First-principles data

1. SrGeN2 [C2/c]: DFT (r2SCAN) r.m.s. amplitude of vibration of nitrogen parallel to the a axis at 298 K 0.081 Å, rms displacement of N along the b axis at 298 K 0.081 Å, root-mean-square displacement of nitrogen along the c axis at 298 K 0.073 Å
2. NbSe2Br2 [C2/m]: r2SCAN+rVV10 r.m.s. amplitude of vibration of niobium parallel to the a axis at 298 K 0.089 Å, rms displacement of Nb along the b axis at 298 K 0.079 Å, root-mean-square displacement of niobium along the c axis at 298 K 0.106 Å, r.m.s. amplitude of vibration of selenium parallel to the a axis at 298 K 0.112 Å, rms displacement of Se along the b axis at 298 K 0.109 Å, root-mean-square displacement of selenium along the c axis at 298 K 0.129 Å
3. magnesium niobium sulfide MgNb$_{2}$S$_{4}$ [Pnnm]: DFT (r2SCAN) r.m.s. amplitude of vibration of magnesium parallel to the a axis at 298 K 0.099 Å, rms displacement of Mg along the b axis at 298 K 0.077 Å, root-mean-square displacement of magnesium along the c axis at 298 K 0.087 Å, r.m.s. amplitude of vibration of niobium parallel to the a axis at 298 K 0.059 Å, rms displacement of Nb along the b axis at 298 K 0.061 Å, root-mean-square displacement of niobium along the c axis at 298 K 0.060 Å
4. strontium silver scandium selenide SrAgScSe$_{3}$ [P2$_{1}$/m]: DFT (r2SCAN) r.m.s. amplitude of vibration of silver parallel to the a axis at 298 K 0.164 Å, rms displacement of Ag along the b axis at 298 K 0.131 Å, root-mean-square displacement of silver along the c axis at 298 K 0.117 Å, r.m.s. amplitude of vibration of strontium parallel to the a axis at 298 K 0.114 Å, rms displacement of Sr along the b axis at 298 K 0.093 Å, root-mean-square displacement of strontium along the c axis at 298 K 0.119 Å
5. α-copper pyroarsenate: DFT (r2SCAN) r.m.s. amplitude of vibration of oxygen parallel to the a axis at 298 K 0.132 Å, rms displacement of O along the b axis at 298 K 0.104 Å, root-mean-square displacement of oxygen along the c axis at 298 K 0.137 Å
6. monoclinic lanthanum tantalate [P2$_{1}$/c]: DFT (r2SCAN) r.m.s. amplitude of vibration of lanthanum parallel to the a axis at 298 K 0.088 Å, rms displacement of La along the b axis at 298 K 0.071 Å, root-mean-square displacement of lanthanum along the c axis at 298 K 0.064 Å, r.m.s. amplitude of vibration of tantalum parallel to the a axis at 298 K 0.062 Å, rms displacement of Ta along the b axis at 298 K 0.059 Å, root-mean-square displacement of tantalum along the c axis at 298 K 0.073 Å
7. B-type lutetia: DFT (r2SCAN) r.m.s. amplitude of vibration of lutetium parallel to the a axis at 298 K 0.070 Å, rms displacement of Lu along the b axis at 298 K 0.060 Å, root-mean-square displacement of lutetium along the c axis at 298 K 0.066 Å, r.m.s. amplitude of vibration of oxygen parallel to the a axis at 298 K 0.084 Å, rms displacement of O along the b axis at 298 K 0.074 Å, root-mean-square displacement of oxygen along the c axis at 298 K 0.077 Å
8. HfZr2Ni4Bi2Sb2 [I-42m]: DFT (r2SCAN) root-mean-square displacement of bismuth along the c axis at 298 K 0.080 Å, root-mean-square displacement of bismuth perpendicular to the c axis at 298 K 0.064 Å, root-mean-square displacement of antimony along the c axis at 298 K 0.063 Å, root-mean-square displacement of antimony perpendicular to the c axis at 298 K 0.077 Å
9. potassium tetrafluoroaluminate [P2$_{1}$/m]: DFT (r2SCAN) r.m.s. amplitude of vibration of potassium parallel to the a axis at 298 K 0.143 Å, rms displacement of K along the b axis at 298 K 0.108 Å, root-mean-square displacement of potassium along the c axis at 298 K 0.119 Å, r.m.s. amplitude of vibration of aluminum parallel to the a axis at 298 K 0.090 Å, rms displacement of Al along the b axis at 298 K 0.069 Å, root-mean-square displacement of aluminum along the c axis at 298 K 0.078 Å
10. double perovskite strontium copper tungstate: DFT (r2SCAN) root-mean-square displacement of oxygen along the c axis at 298 K 0.112 Å, root-mean-square displacement of oxygen perpendicular to the c axis at 298 K 0.092 Å
11. Zr2TiNi4Sb4 [I-42m]: DFT (r2SCAN) root-mean-square displacement of antimony along the c axis at 298 K 0.070 Å, root-mean-square displacement of antimony perpendicular to the c axis at 298 K 0.069 Å
12. nickel cobalt gallium oxide NiCoGaO$_{4}$ [P4$_{1}$22]: r2SCAN+U root-mean-square displacement of nickel along the c axis at 298 K 0.061 Å, root-mean-square displacement of nickel perpendicular to the c axis at 298 K 0.060 Å, root-mean-square displacement of cobalt along the c axis at 298 K 0.050 Å, root-mean-square displacement of cobalt perpendicular to the c axis at 298 K 0.050 Å, root-mean-square displacement of gallium along the c axis at 298 K 0.059 Å, root-mean-square displacement of gallium perpendicular to the c axis at 298 K 0.058 Å
13. CaP$_{4}$O$_{11}$ [P2$_{1}$/c]: DFT (r2SCAN) r.m.s. amplitude of vibration of oxygen parallel to the a axis at 298 K 0.141 Å, rms displacement of O along the b axis at 298 K 0.126 Å, root-mean-square displacement of oxygen along the c axis at 298 K 0.145 Å
14. ScAlCr2O6 [R3]: r2SCAN+U root-mean-square displacement of scandium along the c axis at 298 K 0.061 Å, root-mean-square displacement of scandium perpendicular to the c axis at 298 K 0.059 Å, root-mean-square displacement of aluminum along the c axis at 298 K 0.059 Å, root-mean-square displacement of aluminum perpendicular to the c axis at 298 K 0.057 Å, root-mean-square displacement of chromium along the c axis at 298 K 0.053 Å, root-mean-square displacement of chromium perpendicular to the c axis at 298 K 0.051 Å
15. BaMgP2O7 [P21/c]: DFT (r2SCAN) r.m.s. amplitude of vibration of barium parallel to the a axis at 298 K 0.085 Å, rms displacement of Ba along the b axis at 298 K 0.082 Å, root-mean-square displacement of barium along the c axis at 298 K 0.107 Å, r.m.s. amplitude of vibration of magnesium parallel to the a axis at 298 K 0.086 Å, rms displacement of Mg along the b axis at 298 K 0.077 Å, root-mean-square displacement of magnesium along the c axis at 298 K 0.095 Å
16. FeSiP$_{3}$O$_{11}$ [R$\bar{3}$c]: r2SCAN+U root-mean-square displacement of iron along the c axis at 298 K 0.072 Å, root-mean-square displacement of iron perpendicular to the c axis at 298 K 0.075 Å, root-mean-square displacement of silicon along the c axis at 298 K 0.071 Å, root-mean-square displacement of silicon perpendicular to the c axis at 298 K 0.074 Å, root-mean-square displacement of phosphorus along the c axis at 298 K 0.074 Å, root-mean-square displacement of phosphorus perpendicular to the c axis at 298 K 0.073 Å
17. iron metagermanate clinopyroxene: r2SCAN+U r.m.s. amplitude of vibration of iron parallel to the a axis at 298 K 0.083 Å, rms displacement of Fe along the b axis at 298 K 0.078 Å, root-mean-square displacement of iron along the c axis at 298 K 0.074 Å, r.m.s. amplitude of vibration of germanium parallel to the a axis at 298 K 0.066 Å, rms displacement of Ge along the b axis at 298 K 0.070 Å, root-mean-square displacement of germanium along the c axis at 298 K 0.066 Å
18. 2H-niobium diselenide: r2SCAN+rVV10 root-mean-square displacement of niobium along the c axis at 298 K 0.089 Å, root-mean-square displacement of niobium perpendicular to the c axis at 298 K 0.071 Å, root-mean-square displacement of selenium along the c axis at 298 K 0.084 Å, root-mean-square displacement of selenium perpendicular to the c axis at 298 K 0.083 Å
19. anti-K2NiF4-type Bi$_{2}$Ca$_{4}$O: r2SCAN+rVV10 root-mean-square displacement of calcium along the c axis at 298 K 0.126 Å, root-mean-square displacement of calcium perpendicular to the c axis at 298 K 0.099 Å, root-mean-square displacement of bismuth along the c axis at 298 K 0.092 Å, root-mean-square displacement of bismuth perpendicular to the c axis at 298 K 0.098 Å, root-mean-square displacement of oxygen along the c axis at 298 K 0.267 Å, root-mean-square displacement of oxygen perpendicular to the c axis at 298 K 0.082 Å
20. rubidium cobalt oxide Rb$_{2}$CoO$_{3}$ [Cmce]: r2SCAN+U r.m.s. amplitude of vibration of rubidium parallel to the a axis at 298 K 0.128 Å, rms displacement of Rb along the b axis at 298 K 0.135 Å, root-mean-square displacement of rubidium along the c axis at 298 K 0.130 Å, r.m.s. amplitude of vibration of cobalt parallel to the a axis at 298 K 0.085 Å, rms displacement of Co along the b axis at 298 K 0.105 Å, root-mean-square displacement of cobalt along the c axis at 298 K 0.092 Å
21. BaMnP$_{2}$O$_{8}$ [P$\bar{3}$]: r2SCAN+U root-mean-square displacement of barium along the c axis at 298 K 0.097 Å, root-mean-square displacement of barium perpendicular to the c axis at 298 K 0.090 Å, root-mean-square displacement of manganese along the c axis at 298 K 0.069 Å, root-mean-square displacement of manganese perpendicular to the c axis at 298 K 0.057 Å, root-mean-square displacement of phosphorus along the c axis at 298 K 0.072 Å, root-mean-square displacement of phosphorus perpendicular to the c axis at 298 K 0.061 Å
22. barium lanthanum zinc sulfide BaLa$_{2}$ZnS$_{5}$ [I4/mcm]: DFT (r2SCAN) root-mean-square displacement of sulfur along the c axis at 298 K 0.101 Å, root-mean-square displacement of sulfur perpendicular to the c axis at 298 K 0.106 Å
23. silver copper tantalum selenide AgCu$_{2}$TaSe$_{4}$ [P$\bar{4}$2m]: r2SCAN+rVV10 root-mean-square displacement of selenium along the c axis at 298 K 0.118 Å, root-mean-square displacement of selenium perpendicular to the c axis at 298 K 0.111 Å
24. TiPtSi [Pnma]: DFT (r2SCAN) r.m.s. amplitude of vibration of titanium parallel to the a axis at 298 K 0.062 Å, rms displacement of Ti along the b axis at 298 K 0.072 Å, root-mean-square displacement of titanium along the c axis at 298 K 0.064 Å, r.m.s. amplitude of vibration of platinum parallel to the a axis at 298 K 0.060 Å, rms displacement of Pt along the b axis at 298 K 0.060 Å, root-mean-square displacement of platinum along the c axis at 298 K 0.061 Å
25. Zr2CS MAX phase [P63/mmc]: DFT (r2SCAN) root-mean-square displacement of zirconium along the c axis at 298 K 0.051 Å, root-mean-square displacement of zirconium perpendicular to the c axis at 298 K 0.056 Å, root-mean-square displacement of carbon along the c axis at 298 K 0.068 Å, root-mean-square displacement of carbon perpendicular to the c axis at 298 K 0.063 Å, root-mean-square displacement of sulfur along the c axis at 298 K 0.060 Å, root-mean-square displacement of sulfur perpendicular to the c axis at 298 K 0.064 Å
26. calcium zirconium phosphate [R$\bar{3}$]: DFT (r2SCAN) root-mean-square displacement of calcium along the c axis at 298 K 0.074 Å, root-mean-square displacement of calcium perpendicular to the c axis at 298 K 0.134 Å, root-mean-square displacement of zirconium along the c axis at 298 K 0.066 Å, root-mean-square displacement of zirconium perpendicular to the c axis at 298 K 0.070 Å, root-mean-square displacement of phosphorus along the c axis at 298 K 0.081 Å, root-mean-square displacement of phosphorus perpendicular to the c axis at 298 K 0.072 Å
27. V$_{2}$BaSiO$_{8}$ [P$\bar{3}$]: DFT (r2SCAN) root-mean-square displacement of barium along the c axis at 298 K 0.082 Å, root-mean-square displacement of barium perpendicular to the c axis at 298 K 0.114 Å, root-mean-square displacement of vanadium along the c axis at 298 K 0.075 Å, root-mean-square displacement of vanadium perpendicular to the c axis at 298 K 0.069 Å, root-mean-square displacement of silicon along the c axis at 298 K 0.081 Å, root-mean-square displacement of silicon perpendicular to the c axis at 298 K 0.067 Å
28. PtSrTeO$_{6}$ [P312]: DFT (r2SCAN) root-mean-square displacement of strontium along the c axis at 298 K 0.075 Å, root-mean-square displacement of strontium perpendicular to the c axis at 298 K 0.088 Å, root-mean-square displacement of platinum along the c axis at 298 K 0.075 Å, root-mean-square displacement of platinum perpendicular to the c axis at 298 K 0.056 Å, root-mean-square displacement of tellurium along the c axis at 298 K 0.076 Å, root-mean-square displacement of tellurium perpendicular to the c axis at 298 K 0.057 Å
29. lanthanum iridium oxide LaIrO$_{3}$ [Pnma]: DFT (r2SCAN) r.m.s. amplitude of vibration of lanthanum parallel to the a axis at 298 K 0.073 Å, rms displacement of La along the b axis at 298 K 0.074 Å, root-mean-square displacement of lanthanum along the c axis at 298 K 0.077 Å, r.m.s. amplitude of vibration of iridium parallel to the a axis at 298 K 0.057 Å, rms displacement of Ir along the b axis at 298 K 0.057 Å, root-mean-square displacement of iridium along the c axis at 298 K 0.061 Å
30. TaFe$_{3}$Ba$_{3}$Si$_{2}$O$_{14}$ [P321]: r2SCAN+U root-mean-square displacement of silicon along the c axis at 298 K 0.075 Å, root-mean-square displacement of silicon perpendicular to the c axis at 298 K 0.077 Å, root-mean-square displacement of oxygen along the c axis at 298 K 0.100 Å, root-mean-square displacement of oxygen perpendicular to the c axis at 298 K 0.108 Å
31. calcium vanadium fluoride CaVF$_{4}$ [C2/c]: r2SCAN+U r.m.s. amplitude of vibration of fluorine parallel to the a axis at 298 K 0.102 Å, rms displacement of F along the b axis at 298 K 0.107 Å, root-mean-square displacement of fluorine along the c axis at 298 K 0.103 Å
32. silver zinc aluminum fluoride AgZnAlF$_{6}$ [P$\bar{3}$1c]: DFT (r2SCAN) root-mean-square displacement of silver along the c axis at 298 K 0.111 Å, root-mean-square displacement of silver perpendicular to the c axis at 298 K 0.136 Å, root-mean-square displacement of zinc along the c axis at 298 K 0.147 Å, root-mean-square displacement of zinc perpendicular to the c axis at 298 K 0.100 Å, root-mean-square displacement of aluminum along the c axis at 298 K 0.125 Å, root-mean-square displacement of aluminum perpendicular to the c axis at 298 K 0.097 Å